Simulation summary

At the r2SCAN+rVV10 level, Rb$_6$OSI$_2$ (Fm$\bar{3}$m, No. 225) shows a 5p orbital population per I atom (occupied states) of 5.7 and a normalized first moment of the occupied I 5p projected density of states about the VBM of -3.32 eV.
According to DFT (r2SCAN), Ir2Ga2Si (P-3m1) has a D(E$_F$) of 0.38 per eV per atom.
According to DFT (r2SCAN), Hf$_2$Ir$_5$GaB$_2$ (P4/mbm, No. 127) has a D(E$_F$) of 0.29 per eV per atom.
According to DFT (r2SCAN), MgTaRuIr (F$\bar{4}$3m, No. 216) has a heat of formation of -0.63 eV atom⁻¹.
According to r2SCAN+U shifted to the HSE06 gap, potassium trifluoromanganate (KMnF$_3$) (Imma, No. 74) has a static index of refraction (electronic only) of 1.47, a high-frequency dielectric constant of 2.17, an index of refraction n for 589 nm light of 1.48, a Δn (long-wavelength limit) of 0.002, a birefringence Δn at 589 nm of 0.003 and an Abbe number (ν$_d$) of 75. Experiment gives KMnF3 (cubic perovskite, Pm-3m) an electronic permittivity of 2.1. Experiment gives KMnF3 (cubic, Pm-3m) a refractive index of 1.4472 (at 579.1 nm, 298 K).
At the DFT (r2SCAN) level, TiNiRhAu (Pmmm, No. 47) shows a D(E$_F$) of 0.15 per eV per atom.
At the r2SCAN+rVV10 level, the 121Sb Mössbauer spectrum of BaBi3Sb (P-1) shows a chemical isomer shift of antimony with respect to InSb of -1.51 mm/s, a Sb Mössbauer quadrupole coupling constant e²qQ of 16.03 mm/s, an electric field gradient V$_{zz}$ at Sb of -36.6 ×10²¹ V/m² and an asymmetry parameter of the electric field gradient at Sb of 0.35.
According to DFT (r2SCAN), NiIr$_8$ (I4/mmm, No. 139) has a density of states at the Fermi energy including spin-orbit interaction of 1.09 per eV per atom and a cohesive energy with SOC of 6.17 eV atom⁻¹.